Relaxed structures from a DFT study of interstitial H near the interface of HfO2 on GaN(0001)

They can include metastable forms and reference structures, such as a clean host or a free molecule. Learned potentials proposed many of the starting structures, and made any amorphous part.

A periodic cell (Ga75H5Hf36N75O73, net moment 1 μB), relaxed in r2SCAN:
264
Lattice="11.4785 0 0 -0.4415 11.47 0 0.3635 -0.1144 23.3649" pbc="T T T"
N 6.718 0.417 0.077
N 8.947 2.599 0.069
N 5.779 3.371 0.076
N 2.567 3.971 0.104
N 10.979 4.722 0.135
N 4.896 6.373 0.103
N 1.836 7.023 0.12
N 10.25 7.872 0.089
N 0.998 10.251 0.103
N 0.571 1.583 0.171
N 6.998 8.633 0.197
N 4.166 9.344 0.203
N 8.01 5.634 0.26
N 9.329 10.926 0.317
N 3.67 0.973 0.366
Ga 4.371 4.564 0.715
Ga 0.558 8.427 0.691
Ga 8.814 9.078 0.711
Ga 8.482 0.843 0.777
Ga 10.733 2.906 0.803
Ga 7.547 3.785 0.775
Ga 1.263 5.261 0.786
Ga 9.836 6.106 0.814
Ga 5.839 10.075 0.836
Ga 2.8 10.59 0.762
Ga 5.394 1.622 0.87
Ga 2.245 2.197 0.89
Ga 6.631 6.857 0.936
Ga 3.558 7.601 0.871
Ga -0.337 11.381 0.981
N 8.467 0.76 2.745
N 7.576 3.814 2.749
N 4.443 4.571 2.716
N 1.358 5.314 2.749
N 0.515 8.39 2.693
N 8.878 9.137 2.71
N 5.379 1.538 2.803
N 2.268 2.254 2.827
N 10.677 2.993 2.773
N 9.778 6.099 2.768
N 6.667 6.853 2.841
N 3.584 7.618 2.8
N 5.826 9.973 2.792
N 2.728 10.663 2.756
N -0.375 11.409 2.878
Ga 6.712 0.27 3.425
Ga 3.608 0.975 3.405
Ga 8.902 2.532 3.405
Ga 5.797 3.333 3.392
Ga 2.694 4.057 3.4
Ga 11.084 4.793 3.391
Ga 8.023 5.587 3.425
Ga 4.889 6.331 3.422
Ga 1.802 7.103 3.38
Ga 10.222 7.896 3.363
Ga 7.13 8.663 3.406
Ga 4.058 9.414 3.399
Ga 0.981 10.133 3.423
Ga 9.307 10.91 3.407
Ga 0.503 1.743 3.458
N 5.805 3.309 5.349
N 11.085 4.789 5.348
N 1.838 7.115 5.336
N 10.198 7.902 5.327
N 6.702 0.237 5.37
N 3.601 0.987 5.357
N 0.498 1.752 5.4
N 8.896 2.522 5.371
N 2.702 4.064 5.363
N 8.018 5.592 5.38
N 4.916 6.351 5.371
N 7.127 8.647 5.366
N 4.048 9.405 5.359
N 0.952 10.15 5.38
N 9.322 10.928 5.364
Ga 8.46 0.736 6.014
Ga 5.371 1.51 5.968
Ga 2.274 2.267 5.982
Ga 10.657 3.03 6.029
Ga 7.576 3.804 5.995
Ga 4.473 4.571 5.99
Ga 1.368 5.336 6.004
Ga 9.792 6.106 6.006
Ga 6.682 6.868 6.007
Ga 3.59 7.627 5.995
Ga 0.491 8.367 6.013
Ga 8.885 9.153 6.019
Ga 5.807 9.92 6
Ga 2.72 10.67 5.996
Ga 11.093 11.429 5.998
H 0.048 6.608 6.851
N 5.383 1.491 7.911
N 2.279 2.263 7.93
N 7.582 3.794 7.949
N 4.49 4.568 7.936
N 2.717 10.675 7.946
N 11.532 -0.015 7.954
N 8.465 0.721 7.97
N 10.668 3.046 8.007
N 1.391 5.317 7.999
N 9.754 6.095 7.999
N 6.669 6.874 7.971
N 3.575 7.624 7.962
N 0.487 8.399 8.001
N 8.889 9.154 7.982
N 5.801 9.909 7.952
Ga 3.62 0.997 8.54
Ga 5.805 3.269 8.536
Ga 6.689 0.214 8.589
Ga 0.53 1.751 8.6
Ga 8.89 2.502 8.587
Ga 2.737 4.034 8.558
Ga 7.982 5.588 8.595
Ga 4.9 6.353 8.598
Ga 1.82 7.12 8.623
Ga 7.123 8.66 8.639
Ga 4.042 9.407 8.598
Ga 0.942 10.197 8.576
Ga 9.351 10.926 8.646
Ga 11.09 4.84 8.654
Ga 10.187 7.883 8.662
N 6.696 0.2 10.536
N 3.641 1.005 10.465
N 5.81 3.252 10.463
N 2.765 4.031 10.495
N 7.969 5.583 10.546
N 0.932 10.199 10.511
N 0.561 1.763 10.577
N 8.89 2.48 10.56
N 4.874 6.354 10.568
N 1.794 7.115 10.605
N 10.178 7.879 10.621
N 7.112 8.678 10.595
N 4.027 9.414 10.555
N 9.373 10.931 10.613
N 11.1 4.855 10.665
Ga 2.368 2.262 11.137
Ga 10.669 3.025 11.085
Ga 7.543 3.778 11.06
Ga 4.526 4.526 11.13
Ga 1.467 5.274 11.147
Ga 0.462 8.45 11.131
Ga 2.706 10.716 11.09
Ga 8.437 0.667 11.178
Ga 5.392 1.491 11.165
Ga 6.662 6.894 11.152
Ga 3.563 7.655 11.2
Ga 11.574 -0.021 11.266
Ga 9.692 6.116 11.31
Ga 5.766 9.94 11.277
Ga 8.871 9.159 11.361
O 10.592 2.801 12.936
O 7.508 3.667 12.927
H 8.846 9.249 12.911
O 2.498 11.03 12.871
O 5.364 1.284 12.968
O 2.506 2.387 13.03
O 4.813 4.225 12.954
O 2.07 5.264 12.956
O 6.407 6.901 12.994
O 0.62 8.63 13.005
O 0.326 0.084 13.137
O 8.301 0.609 13.102
O 9.232 6.229 13.084
O 3.385 7.871 13.085
O 5.629 9.929 13.136
Hf 8.81 2.467 13.914
Hf 1.533 7.046 13.893
Hf 0.696 1.936 13.993
Hf 6.457 5.104 14.094
Hf 3.916 0.831 14.171
Hf 5.136 8.04 14.188
Hf 1.228 10.199 14.345
Hf 3.36 4.35 14.35
O 4.71 6.035 14.621
Hf 6.878 11.085 14.639
O 11.437 5.983 14.681
Hf 9.43 6.188 15.021
O 6.816 9.006 14.976
O 8.941 4.107 15.064
O 1.875 0.81 15.163
O 1.487 3.416 15.204
O 3.082 10.45 15.172
O 10.459 1.846 15.374
O 2.419 5.919 15.431
O 5.563 0.395 15.549
O 7.749 1.705 15.526
O 3.979 2.539 15.46
O 1.454 8.28 15.483
O 7.434 6.331 15.583
O 6.035 4.099 15.78
O 11.326 10.163 15.806
O 8.548 10.726 15.87
O 4.296 8.382 16.119
O 9.695 7.944 16.233
Hf 0.698 4.952 16.331
Hf 10.711 0.181 16.678
Hf 6.006 2.228 16.704
Hf 7.833 8.842 16.656
Hf 9.366 3.141 16.916
O 9.988 5.26 16.86
Hf 4.194 10.395 16.858
Hf 2.518 2.217 17.047
Hf 2.984 7.134 17.005
O 6.241 10.178 17.127
Hf -0.003 8.595 17.187
O 4.656 5.862 17.309
O 2.428 4.354 17.369
Hf 6.681 5.465 17.425
O 0.72 6.598 17.52
O 0.844 1.2 17.555
O 7.537 3.452 17.595
O 11.391 3.599 17.609
O 3.552 0.52 17.708
O 6.895 7.512 17.912
O 2.06 8.912 17.862
O 9.798 1.434 18.047
O 4.429 2.836 18.104
O 10.645 10.21 18.201
O 6.119 0.927 18.351
O 8.207 9.585 18.662
Hf 3.829 4.738 18.801
O 8.424 5.806 18.81
O 4.434 9.838 18.847
Hf 10.401 5.63 18.861
O 3.075 6.731 19.069
O 10.421 7.662 19.118
Hf 11.529 2.263 19.195
Hf 6.387 10.577 19.159
O 2.138 2.71 19.321
O 5.869 4.859 19.254
Hf 4.32 1.157 19.625
O 10.063 3.723 19.628
Hf 7.926 7.596 19.71
Hf 2.857 8.942 19.714
Hf 9.647 10.49 19.953
O 11.4 0.576 20.326
O 8.36 0.178 20.431
O 6.447 8.93 20.436
O 2.351 10.737 20.351
O 5.708 0.064 20.741
O 5.539 2.515 20.695
O 1.359 5.123 20.704
O 1.347 7.905 20.831
O 3.898 4.71 20.956
O 9.04 8.759 21.005
O 10.063 5.906 21.066
O 4.001 7.93 21.121
Hf 6.151 4.421 21.166
O 6.901 6.467 21.171
O 11.173 9.872 21.24
O 2.958 1.496 21.34
O 11.672 2.867 21.287
O 7.926 3.427 21.265
Hf 10.84 7.842 21.297
Hf 2.139 3.352 21.431
Hf 2.631 6.446 21.406
Hf 7.087 1.345 21.496
Hf 1.445 -0.047 21.62
Hf 9.982 3.93 21.664
Hf 5.785 8.028 22.051
H 8.268 5.757 22.634
H 3.989 0.963 22.712
H 9.797 10.818 22.671

A periodic cell (Ga75H5Hf36N75O73, net moment 1 μB), relaxed in r2SCAN:
264
Lattice="11.4785 0 0 -0.4415 11.47 0 0.3635 -0.1144 23.3649" pbc="T T T"
N 6.718 0.421 0.068
N 0.572 1.596 0.148
N 8.946 2.604 0.059
N 5.779 3.377 0.065
N 2.568 3.971 0.091
N 10.977 4.721 0.113
N 4.901 6.37 0.088
N 1.836 7.024 0.123
N 10.256 7.875 0.092
N 0.999 10.256 0.107
N 8.008 5.635 0.246
N 6.996 8.633 0.187
N 4.174 9.349 0.182
N 3.674 0.985 0.344
N 9.319 10.934 0.293
Ga 4.37 4.566 0.707
Ga 0.564 8.431 0.676
Ga 8.807 9.086 0.682
Ga 2.816 10.601 0.726
Ga 8.477 0.852 0.771
Ga 10.728 2.914 0.794
Ga 7.547 3.788 0.768
Ga 1.258 5.251 0.764
Ga 9.833 6.099 0.79
Ga 3.569 7.606 0.847
Ga 5.843 10.08 0.825
Ga 5.397 1.629 0.859
Ga 2.247 2.2 0.878
Ga 6.633 6.857 0.93
Ga -0.355 11.4 0.947
N 8.467 0.765 2.74
N 7.575 3.815 2.742
N 4.443 4.573 2.708
N 1.354 5.294 2.727
N 9.77 6.086 2.746
N 0.518 8.395 2.735
N 8.865 9.15 2.687
N 2.758 10.679 2.72
N 5.385 1.544 2.792
N 2.268 2.252 2.816
N 10.674 3.007 2.77
N 6.67 6.855 2.837
N 3.602 7.621 2.777
N 5.827 9.977 2.784
N -0.392 11.435 2.845
Ga 1.845 7.059 3.306
Ga 10.17 7.882 3.294
Ga 1.003 10.21 3.324
Ga 6.713 0.274 3.422
Ga 3.62 0.987 3.398
Ga 8.901 2.536 3.403
Ga 5.798 3.337 3.389
Ga 2.7 4.049 3.395
Ga 11.081 4.8 3.4
Ga 8.017 5.582 3.424
Ga 4.898 6.329 3.421
Ga 7.125 8.667 3.404
Ga 4.063 9.417 3.389
Ga 9.302 10.915 3.399
Ga 0.5 1.76 3.453
N 5.805 3.311 5.346
N 1.847 7.081 5.304
N 10.188 7.879 5.306
N 0.969 10.216 5.313
N 6.703 0.236 5.367
N 3.605 0.99 5.352
N 0.494 1.762 5.396
N 8.899 2.524 5.369
N 2.701 4.063 5.358
N 11.09 4.822 5.371
N 8.018 5.593 5.38
N 4.912 6.353 5.372
Ga 0.517 8.403 5.425
N 7.136 8.647 5.367
N 4.045 9.399 5.352
N 9.325 10.92 5.36
Ga 11.522 -0.025 5.998
Ga 8.46 0.737 6.016
Ga 5.375 1.512 5.97
Ga 2.274 2.266 5.983
Ga 10.655 3.043 6.036
Ga 7.574 3.802 5.997
Ga 4.472 4.569 5.992
Ga 1.371 5.322 6.015
Ga 9.781 6.1 6.025
Ga 6.681 6.868 6.012
Ga 3.591 7.627 6.005
Ga 8.889 9.153 6.036
Ga 5.809 9.919 6.001
Ga 2.737 10.677 5.994
H 0.281 8.151 7.288
N 5.377 1.486 7.912
N 2.271 2.26 7.931
N 4.479 4.565 7.938
N 2.699 10.663 7.942
N 11.526 -0.026 7.954
N 8.463 0.713 7.973
N 10.664 3.046 8.012
N 7.577 3.789 7.951
N 1.372 5.33 7.987
N 9.768 6.107 7.997
N 6.668 6.87 7.978
N 3.561 7.617 7.971
N 8.885 9.144 8.002
N 5.787 9.906 7.954
N 0.45 8.348 8.271
Ga 3.613 0.993 8.541
Ga 5.797 3.267 8.539
Ga 6.684 0.21 8.595
Ga 0.522 1.75 8.607
Ga 8.886 2.496 8.593
Ga 2.723 4.035 8.562
Ga 7.986 5.579 8.598
Ga 4.901 6.345 8.606
Ga 4.032 9.401 8.61
Ga 0.936 10.217 8.609
Ga 11.085 4.842 8.668
Ga 1.857 7.062 8.703
Ga 7.104 8.661 8.652
Ga 9.342 10.921 8.665
Ga 10.087 7.85 8.789
N 6.691 0.193 10.542
N 3.633 0.991 10.464
N 5.802 3.246 10.465
N 2.756 4.025 10.502
N 7.966 5.574 10.55
N 0.922 10.187 10.535
N 0.555 1.75 10.584
N 8.884 2.47 10.565
N 4.869 6.347 10.575
N 7.101 8.675 10.608
N 4.018 9.405 10.566
N 9.366 10.92 10.634
N 11.093 4.85 10.688
N 1.794 7.096 10.666
N 10.144 7.864 10.718
Ga 2.364 2.251 11.139
Ga 10.663 3.015 11.092
Ga 7.536 3.767 11.064
Ga 4.521 4.519 11.143
Ga 2.699 10.708 11.104
Ga 8.429 0.663 11.19
Ga 5.385 1.485 11.163
Ga 1.461 5.25 11.195
Ga 6.656 6.887 11.154
Ga 3.569 7.648 11.229
Ga 0.45 8.437 11.168
Ga 11.565 -0.028 11.288
Ga 5.756 9.938 11.291
Ga 9.673 6.084 11.364
Ga 8.84 9.164 11.414
O 10.592 2.797 12.947
O 7.51 3.651 12.93
O 2.5 11.017 12.883
O 5.356 1.287 12.966
O 2.511 2.36 13.03
O 4.833 4.235 12.967
O 2.099 5.247 12.988
O 6.401 6.904 12.995
O 0.616 8.63 13.035
H 8.787 9.283 12.961
O 8.295 0.609 13.117
O 9.161 6.18 13.124
O 3.386 7.874 13.109
O 0.325 0.079 13.156
O 5.624 9.932 13.15
Hf 8.813 2.461 13.927
Hf 1.543 7.038 13.902
Hf 0.705 1.936 13.997
Hf 6.496 5.113 14.093
Hf 3.917 0.829 14.17
Hf 5.14 8.04 14.203
Hf 3.403 4.36 14.385
Hf 1.232 10.194 14.36
O 4.733 6.04 14.64
O 11.437 5.974 14.678
Hf 6.885 11.075 14.655
O 6.823 8.996 14.978
O 8.912 4.103 15.081
Hf 9.436 6.176 15.052
O 1.874 0.809 15.177
O 1.506 3.411 15.203
O 3.085 10.45 15.184
O 10.46 1.845 15.382
O 2.427 5.923 15.444
O 5.567 0.398 15.547
O 7.758 1.699 15.549
O 3.989 2.531 15.472
O 1.461 8.269 15.5
O 7.44 6.346 15.608
O 6.033 4.102 15.773
O 11.326 10.15 15.814
O 8.557 10.71 15.873
O 4.301 8.387 16.134
Hf 0.707 4.938 16.328
O 9.7 7.931 16.252
Hf 10.713 0.174 16.675
Hf 6.004 2.23 16.7
Hf 7.833 8.823 16.659
Hf 9.359 3.129 16.93
O 10.001 5.236 16.866
Hf 4.205 10.405 16.859
Hf 2.51 2.208 17.049
Hf 2.986 7.141 17.012
O 6.254 10.182 17.118
Hf 0.001 8.591 17.2
O 4.653 5.861 17.313
O 2.437 4.348 17.363
Hf 6.677 5.466 17.431
O 0.707 6.58 17.534
O 0.848 1.173 17.566
O 7.527 3.454 17.603
O 11.413 3.564 17.582
O 3.55 0.515 17.713
O 6.879 7.515 17.927
O 2.05 8.903 17.879
O 9.796 1.42 18.052
O 4.429 2.83 18.11
O 10.648 10.207 18.205
O 6.115 0.918 18.343
O 8.213 9.577 18.661
Hf 3.83 4.73 18.799
O 8.436 5.82 18.792
O 4.442 9.829 18.842
Hf 10.417 5.642 18.856
O 3.073 6.725 19.077
O 10.43 7.673 19.125
Hf 11.525 2.257 19.185
Hf 6.395 10.574 19.152
O 2.126 2.717 19.315
O 5.867 4.86 19.259
Hf 4.327 1.153 19.62
O 10.062 3.73 19.598
Hf 7.933 7.595 19.71
Hf 2.866 8.941 19.718
Hf 9.652 10.486 19.951
O 11.405 0.572 20.325
O 8.364 0.176 20.423
O 6.453 8.931 20.432
O 2.366 10.737 20.354
O 5.716 0.061 20.734
O 5.543 2.513 20.692
O 1.349 5.128 20.702
O 1.354 7.907 20.837
O 3.89 4.702 20.95
O 9.044 8.76 21.012
O 10.061 5.908 21.056
O 4.005 7.924 21.12
Hf 6.148 4.418 21.17
O 6.91 6.464 21.164
O 11.182 9.869 21.235
O 2.956 1.501 21.325
O 11.657 2.868 21.268
O 7.928 3.426 21.252
Hf 10.847 7.843 21.292
Hf 2.126 3.35 21.421
Hf 2.634 6.439 21.396
Hf 7.091 1.343 21.486
Hf 1.449 -0.045 21.607
Hf 9.975 3.931 21.643
Hf 5.793 8.026 22.04
H 8.258 5.758 22.62
H 9.775 10.838 22.645
H 3.994 0.987 22.692

A periodic cell (Ga75H5Hf36N75O73, net moment 1 μB), relaxed in r2SCAN:
264
Lattice="11.4785 0 0 -0.4415 11.47 0 0.3635 -0.1144 23.3649" pbc="T T T"
N 6.721 0.427 0.066
N 8.951 2.61 0.06
N 5.78 3.386 0.064
N 2.566 3.981 0.099
N 10.98 4.731 0.125
N 4.897 6.382 0.099
N 1.837 7.03 0.12
N 10.255 7.879 0.087
N 1.001 10.261 0.098
N 0.574 1.599 0.157
N 7.002 8.64 0.192
N 4.171 9.352 0.195
N 8.013 5.643 0.254
N 9.328 10.934 0.305
N 3.675 0.986 0.352
Ga 4.371 4.574 0.709
Ga 0.562 8.436 0.684
Ga 8.817 9.085 0.703
Ga 2.808 10.602 0.744
Ga 8.484 0.855 0.768
Ga 10.733 2.921 0.798
Ga 7.55 3.795 0.767
Ga 1.261 5.268 0.782
Ga 9.838 6.112 0.809
Ga 5.845 10.085 0.828
Ga 5.399 1.635 0.857
Ga 2.248 2.206 0.882
Ga 6.634 6.864 0.932
Ga 3.559 7.61 0.867
Ga -0.341 11.398 0.962
N 8.47 0.771 2.737
N 7.578 3.823 2.741
N 4.445 4.579 2.708
N 1.358 5.321 2.747
N 0.519 8.402 2.698
N 8.882 9.145 2.707
N 2.742 10.677 2.739
N 5.385 1.549 2.791
N 2.27 2.262 2.819
N 10.679 3.013 2.773
N 9.779 6.108 2.766
N 6.669 6.862 2.838
N 3.586 7.625 2.797
N 5.83 9.982 2.785
N -0.379 11.429 2.861
Ga 6.716 0.28 3.417
Ga 3.617 0.989 3.393
Ga 0.504 1.76 3.449
Ga 8.904 2.543 3.398
Ga 5.8 3.342 3.385
Ga 2.699 4.064 3.392
Ga 11.086 4.809 3.403
Ga 8.022 5.593 3.419
Ga 4.893 6.337 3.418
Ga 1.81 7.104 3.367
Ga 10.219 7.902 3.353
Ga 7.133 8.671 3.402
Ga 4.063 9.422 3.388
Ga 0.99 10.166 3.376
Ga 9.307 10.919 3.396
N 3.608 0.998 5.349
N 5.809 3.315 5.343
N 1.825 7.117 5.346
N 10.223 7.899 5.344
N 0.965 10.206 5.346
N 6.705 0.242 5.363
N 0.497 1.772 5.394
N 8.902 2.532 5.366
N 2.707 4.069 5.356
N 11.093 4.829 5.375
N 8.018 5.599 5.377
N 4.916 6.355 5.369
N 7.136 8.651 5.365
N 4.051 9.406 5.352
N 9.323 10.929 5.358
Ga 0.522 8.435 5.847
Ga 11.524 -0.015 5.98
Ga 8.462 0.745 6.01
Ga 5.378 1.518 5.964
Ga 2.277 2.273 5.975
Ga 10.657 3.051 6.03
Ga 7.577 3.808 5.991
Ga 4.478 4.574 5.988
Ga 1.382 5.332 6.004
Ga 9.777 6.112 6.006
Ga 6.682 6.874 6.007
Ga 3.594 7.63 5.994
Ga 8.891 9.157 6.021
Ga 5.812 9.925 5.995
Ga 2.739 10.685 5.977
H 0.101 7.375 7.557
N 11.518 -0.035 7.942
N 5.375 1.485 7.908
N 2.272 2.256 7.924
N 7.58 3.794 7.947
N 4.484 4.564 7.935
N 5.789 9.916 7.949
N 2.695 10.646 7.932
N 8.46 0.725 7.968
N 10.666 3.047 8.008
N 1.382 5.332 7.986
N 9.781 6.121 7.994
N 6.681 6.873 7.975
N 3.601 7.62 7.964
N 0.463 8.252 7.962
N 8.864 9.169 7.992
Ga 3.612 0.991 8.533
Ga 5.801 3.267 8.536
Ga 6.685 0.216 8.592
Ga 0.524 1.751 8.6
Ga 8.887 2.503 8.591
Ga 2.728 4.03 8.557
Ga 7.994 5.58 8.594
Ga 4.922 6.338 8.605
Ga 4.044 9.402 8.606
Ga 0.934 10.23 8.571
Ga 11.093 4.839 8.67
Ga 1.918 7.061 8.687
Ga 7.092 8.666 8.651
Ga 9.33 10.936 8.66
Ga 10.035 7.886 8.776
N 6.692 0.192 10.54
N 3.632 0.984 10.455
N 5.806 3.243 10.462
N 2.761 4.019 10.497
N 7.974 5.574 10.547
N 0.919 10.158 10.483
N 0.558 1.741 10.574
N 8.886 2.47 10.562
N 4.877 6.342 10.574
N 1.804 7.097 10.635
N 7.106 8.674 10.608
N 4.024 9.402 10.56
N 9.364 10.921 10.627
N 11.099 4.845 10.684
N 10.156 7.87 10.686
Ga 2.365 2.246 11.135
Ga 10.666 3.009 11.088
Ga 7.54 3.767 11.063
Ga 4.524 4.515 11.142
Ga 2.699 10.699 11.088
Ga 8.428 0.665 11.192
Ga 5.384 1.482 11.157
Ga 1.467 5.248 11.184
Ga 6.663 6.884 11.158
Ga 3.579 7.646 11.226
Ga 0.46 8.421 11.151
Ga 11.566 -0.038 11.27
Ga 5.759 9.939 11.293
Ga 9.685 6.083 11.354
Ga 8.845 9.168 11.407
O 10.589 2.787 12.941
O 7.512 3.652 12.93
O 2.491 11.008 12.865
O 5.348 1.282 12.958
O 2.508 2.354 13.024
O 4.83 4.226 12.965
O 2.103 5.249 12.976
O 6.404 6.898 12.997
O 0.621 8.623 13.012
H 8.813 9.268 12.954
O 0.326 0.069 13.135
O 8.291 0.602 13.118
O 9.184 6.203 13.114
O 3.386 7.867 13.102
O 5.623 9.927 13.151
Hf 8.812 2.456 13.927
Hf 1.538 7.031 13.899
Hf 0.701 1.927 13.992
Hf 6.486 5.105 14.096
Hf 3.91 0.823 14.163
Hf 5.139 8.036 14.202
Hf 3.397 4.353 14.381
Hf 1.228 10.186 14.353
O 4.729 6.035 14.637
O 11.437 5.966 14.677
Hf 6.884 11.072 14.663
Hf 9.435 6.174 15.047
O 6.825 8.989 14.977
O 8.92 4.099 15.076
O 1.868 0.796 15.166
O 1.502 3.406 15.196
O 3.083 10.443 15.171
O 10.46 1.837 15.376
O 2.425 5.917 15.438
O 5.561 0.396 15.544
O 7.757 1.695 15.549
O 3.981 2.523 15.467
O 1.455 8.268 15.488
O 7.439 6.334 15.604
O 6.028 4.094 15.773
O 11.322 10.146 15.808
O 8.557 10.707 15.874
O 4.298 8.381 16.128
O 9.698 7.927 16.248
Hf 0.705 4.933 16.328
Hf 10.717 0.171 16.677
Hf 6.001 2.225 16.703
Hf 7.834 8.821 16.66
Hf 9.36 3.126 16.928
O 10.001 5.235 16.867
Hf 4.198 10.398 16.855
Hf 2.985 7.132 17.011
Hf 2.511 2.207 17.051
O 6.25 10.182 17.11
Hf 0.001 8.586 17.199
O 4.652 5.855 17.311
O 2.438 4.346 17.361
Hf 6.676 5.463 17.432
O 0.715 6.58 17.524
O 0.851 1.169 17.566
O 7.528 3.453 17.6
O 11.412 3.556 17.576
O 3.552 0.513 17.709
O 6.876 7.513 17.924
O 2.053 8.903 17.87
O 9.797 1.419 18.05
O 4.427 2.829 18.109
O 10.647 10.205 18.202
O 6.118 0.919 18.345
O 8.208 9.576 18.659
Hf 3.829 4.729 18.803
O 8.432 5.821 18.796
O 4.44 9.826 18.837
Hf 10.411 5.646 18.857
O 3.075 6.725 19.073
O 10.444 7.674 19.117
Hf 11.528 2.256 19.189
Hf 6.39 10.571 19.15
O 2.128 2.716 19.316
O 5.866 4.858 19.259
Hf 4.324 1.151 19.624
O 10.069 3.731 19.601
Hf 7.92 7.595 19.717
Hf 2.862 8.939 19.716
Hf 9.651 10.485 19.95
O 11.401 0.573 20.326
O 2.364 10.738 20.349
O 8.362 0.172 20.42
O 6.448 8.932 20.438
O 5.713 0.058 20.733
O 5.544 2.51 20.692
O 1.356 5.127 20.707
O 1.356 7.905 20.835
O 3.895 4.702 20.955
O 9.045 8.756 21.003
O 10.061 5.91 21.054
O 4.004 7.928 21.119
Hf 6.151 4.415 21.172
O 6.901 6.465 21.171
O 11.18 9.87 21.234
O 2.957 1.501 21.328
O 11.66 2.869 21.274
O 7.931 3.425 21.252
Hf 10.848 7.843 21.295
Hf 2.128 3.353 21.431
Hf 2.637 6.442 21.407
Hf 7.093 1.34 21.483
Hf 1.45 -0.047 21.611
Hf 9.98 3.934 21.648
Hf 5.785 8.032 22.053
H 8.272 5.767 22.628
H 3.991 0.98 22.699
H 9.789 10.827 22.658
